Calculated properties

* PbHgTe$_{2}$ (P4/mmm): PBEsol Voigt–Reuss–Hill shear modulus 16.22 GPa, Hill Young's modulus E$_{H}$ 43.64 GPa, mixing energy relative to PbTe and HgTe in the Fm$\bar{3}$m structure 56.59 meV atom⁻¹, ν (Hill average) 0.345, polycrystalline longitudinal sound velocity 2.753 km s⁻¹, polycrystalline shear wave velocity 1.339 km s⁻¹
* ZrGeO4 (I41/a): rigid-ion Morse (force field) Voigt–Reuss–Hill shear modulus 116.5 GPa, Hill Young's modulus E$_{H}$ 302.1 GPa, elastic tensor component C$_{11}$ 499.4 GPa, elastic tensor component C$_{12}$ 189.7 GPa, elastic tensor component C$_{13}$ 125.7 GPa, elastic tensor component C$_{33}$ 379.2 GPa
* AgCu3 (R-3m): EAM (force field) Voigt–Reuss–Hill shear modulus 48.04 GPa, Hill Young's modulus E$_{H}$ 129.7 GPa, elastic tensor component C$_{11}$ 245.2 GPa, elastic tensor component C$_{12}$ 118.7 GPa, elastic tensor component C$_{13}$ 92.04 GPa, elastic tensor component C$_{33}$ 209.5 GPa
* PdZnIn4 (P4/mmm): PET-OMat-S (machine-learned potential) Voigt–Reuss–Hill shear modulus 19.17 GPa, Hill Young's modulus E$_{H}$ 50.54 GPa, elastic tensor component C$_{11}$ 73.42 GPa, elastic tensor component C$_{12}$ 35.75 GPa, elastic tensor component C$_{13}$ 33.80 GPa, elastic tensor component C$_{33}$ 64.51 GPa
* BaI$_{4}$ (P$\bar{1}$): SevenNet-l3i5 (machine-learned potential) Voigt–Reuss–Hill shear modulus 3.39 GPa, Hill Young's modulus E$_{H}$ 9.03 GPa, ν (Hill average) 0.334, polycrystalline longitudinal sound velocity 1.818 km s⁻¹, polycrystalline shear wave velocity 0.907 km s⁻¹, Debye temperature from elastic constants 81.16 K
* Nb$_{2}$FeO$_{6}$ (C2/m): MACE-MPA-0 (machine-learned potential) Voigt–Reuss–Hill shear modulus 41.39 GPa, Hill Young's modulus E$_{H}$ 108.8 GPa, ν (Hill average) 0.314, polycrystalline longitudinal sound velocity 5.679 km s⁻¹, polycrystalline shear wave velocity 2.957 km s⁻¹, Debye temperature from elastic constants 417.2 K
* Ba3CaCo2Na2N2 (Fmmm): SevenNet-0 (machine-learned potential) Voigt–Reuss–Hill shear modulus 15.24 GPa, Hill Young's modulus E$_{H}$ 40.16 GPa, highest Γ-point phonon frequency of the simulation cell 779.3 cm^-1, ν (Hill average) 0.317, polycrystalline longitudinal sound velocity 3.635 km s⁻¹, polycrystalline shear wave velocity 1.880 km s⁻¹
* La6Mn2InGaS14 (P3): HSE06 (remark: not the ground state) Voigt–Reuss–Hill shear modulus 28.88 GPa, Hill Young's modulus E$_{H}$ 73.43 GPa, largest local spin magnetic moment μ$_{spin}$ 4.507 μ_B, mixing energy relative to La$_{3}$MnGaS$_{7}$ and La$_{3}$MnInS$_{7}$ in the P63 structure 1.467 meV atom⁻¹, ν (Hill average) 0.271, polycrystalline longitudinal sound velocity 4.455 km s⁻¹
* Hf3ZrFe4 (P4/mmm): PBEsol Voigt–Reuss–Hill shear modulus 80.95 GPa, Hill Young's modulus E$_{H}$ 211.9 GPa, elastic tensor component C$_{11}$ 341.4 GPa, elastic tensor component C$_{12}$ 108.7 GPa, elastic tensor component C$_{13}$ 104.2 GPa, elastic tensor component C$_{33}$ 345.7 GPa
* PbCdSn2Se4 (Pmmm): PET-OMat-S (machine-learned potential) Voigt–Reuss–Hill shear modulus 20.64 GPa, Hill Young's modulus E$_{H}$ 54.05 GPa, ν (Hill average) 0.310, polycrystalline longitudinal sound velocity 3.361 km s⁻¹, polycrystalline shear wave velocity 1.765 km s⁻¹, Debye temperature from elastic constants 195.0 K
* AlTe (C2/m): rVV10 (remark: doubtful: it relaxed to a cell whose proportions differ from the given one's by over 8%) Voigt–Reuss–Hill shear modulus 14.76 GPa, Hill Young's modulus E$_{H}$ 37.25 GPa, ν (Hill average) 0.262
* Cu$_{2}$Pd$_{3}$ (I4/mmm): EAM (force field) Voigt–Reuss–Hill shear modulus 44.68 GPa, Hill Young's modulus E$_{H}$ 122.5 GPa, elastic tensor component C$_{11}$ 231.9 GPa, elastic tensor component C$_{12}$ 103.2 GPa, elastic tensor component C$_{13}$ 144.2 GPa, elastic tensor component C$_{33}$ 178.6 GPa
* AlMg$_{2}$NaSeS$_{3}$ (Cm): PET-MAD-S 1.6 (machine-learned potential) Voigt–Reuss–Hill shear modulus 17.04 GPa, Hill Young's modulus E$_{H}$ 45.76 GPa, ν (Hill average) 0.343, polycrystalline longitudinal sound velocity 5.439 km s⁻¹, polycrystalline shear wave velocity 2.662 km s⁻¹, Debye temperature from elastic constants 310.2 K
* ordered InP$_{0.6}$As$_{0.4}$ (R$\bar{3}$m): SevenNet-0 (machine-learned potential) Voigt–Reuss–Hill shear modulus 36.41 GPa, Hill Young's modulus E$_{H}$ 93.85 GPa, elastic tensor component C$_{11}$ 119.5 GPa, elastic tensor component C$_{12}$ 47.29 GPa, elastic tensor component C$_{13}$ 53.21 GPa, elastic tensor component C$_{33}$ 119.9 GPa
* InAg$_{2}$Au$_{3}$ (P$\bar{6}$m2): SevenNet-l3i5 (machine-learned potential) Voigt–Reuss–Hill shear modulus 8.07 GPa, Hill Young's modulus E$_{H}$ 23.54 GPa, elastic tensor component C$_{11}$ 101.7 GPa, elastic tensor component C$_{12}$ 92.58 GPa, elastic tensor component C$_{13}$ 82.12 GPa, elastic tensor component C$_{33}$ 124.4 GPa
* Ir$_{2}$Ag$_{6}$Ru (Immm): SevenNet-l3i5 (machine-learned potential) Voigt–Reuss–Hill shear modulus 23.15 GPa, Hill Young's modulus E$_{H}$ 65.19 GPa, highest Γ-point phonon frequency of the simulation cell 207.7 cm^-1, ν (Hill average) 0.408, polycrystalline longitudinal sound velocity 3.498 km s⁻¹, polycrystalline shear wave velocity 1.378 km s⁻¹